Task: estimate the TASK on r2SCAN+rVV10 geometries result for hexagonal 2H-WS₂ (P63/mmc) with W sites 3.12% occupied by V (5.7×10²⁰ dopants/cm³) (bulk layered host at its undoped r2SCAN+rVV10 lattice constants, regularly spaced neutral dopants, without spin-orbit effects) (remark: not checked against measurements).
Answer: separation above the conduction band edge of the valley at 0.25 of the way from K to H, undoped host 0.022 eV and change on doping in the energy of the conduction valley at 0.25 of the way from K to H relative to the band edge -0.025 eV

Task: estimate the HSE06 on r2SCAN+rVV10 geometries result for hexagonal 2H-WSe₂ (P63/mmc) with W sites 4.17% occupied by Mo (6.7×10²⁰ dopants/cm³) (bulk layered host at its undoped r2SCAN+rVV10 lattice constants, regularly spaced neutral dopants, without spin-orbit effects) (remark: not checked against measurements).
Answer: separation above the conduction band edge of the valley at 0.25 of the way from K to H, undoped host 0.256 eV, change on doping in the energy of the conduction valley at 0.25 of the way from K to H relative to the band edge 0.002 eV, energy depth of the K valence valley under the valence band edge, undoped host 0.190 eV and doping-induced change in the energy separation between the valence band maximum and the valence valley at K 0.000 eV